DFT results

Au4Sb2Sr3 [C2/m] / r2SCAN+rVV10 / theoretical band gap with spin-orbit coupling 0.00 eV
Ir5Ti4Zn [P4/mmm] / r2SCAN meta-GGA / volume 14.6 Å³/atom
AuFe2Zr6 [Immm] / r2SCAN meta-GGA / states at the Fermi level 0.81 per eV per atom
AlPd2 [Pnma] / r2SCAN meta-GGA / electrons per atom (filled shells, Pd 4d) 9.4 / band centre from the Fermi level (filled shells, Pd 4d) -3.34 eV / electrons per atom (filled shells, Al 3p) 2.0 / band centre from the Fermi level (filled shells, Al 3p) -3.93 eV
In3Sn2Sr3 [Cmcm] / r2SCAN meta-GGA / states at Fermi level with spin-orbit coupling 0.49 per eV per atom
IrSe3Sn [P2_1/m] / r2SCAN+rVV10 / reflectance (450 nm) 44 % / reflectance (550 nm) 39 % / reflectance (633 nm) 44 % / reflectance (650 nm) 44 %
CSc5Se4 [I4/mmm] / r2SCAN meta-GGA / plasma frequency 3.76 eV / rms Fermi velocity 5.19 ×10⁵ m/s / resistivity times mean free path 18.7 ×10⁻¹⁶ Ω m² / lowest plasma frequency 1.24 eV / highest plasma frequency 4.52 eV / resistivity times mean free path along best axis 13.1 ×10⁻¹⁶ Ω m²
PSc3Se2 [Immm] / r2SCAN meta-GGA / plasma frequency 4.32 eV / rms Fermi velocity 5.74 ×10⁵ m/s / resistivity times mean free path 15.8 ×10⁻¹⁶ Ω m² / lowest plasma frequency 2.90 eV / highest plasma frequency 5.25 eV / resistivity times mean free path along best axis 11.5 ×10⁻¹⁶ Ω m²
FeO6Ra2Ta [Fm-3m] / r2SCAN+U / electrons per atom (filled shells, Fe 3d) 5.6 / band centre from the valence band top (filled shells, Fe 3d) -5.80 eV / electrons per atom (filled shells, Ta 5d) 2.4 / band centre from the valence band top (filled shells, Ta 5d) -3.21 eV / electrons per atom (filled shells, O 2p) 5.2 / band centre from the valence band top (filled shells, O 2p) -1.85 eV
Au12MnZn3 [P-6m2] / r2SCAN meta-GGA / net magnetic moment 0.00 μB/atom
As4Mg2SiSn [I-4] / r2SCAN+rVV10 / mean electron effective mass 0.24 m_e
Cl5LiNa4 [C2/m] / r2SCAN meta-GGA / electrons per atom (filled shells, Cl 3p) 5.8 / band centre from the valence band top (filled shells, Cl 3p) -0.87 eV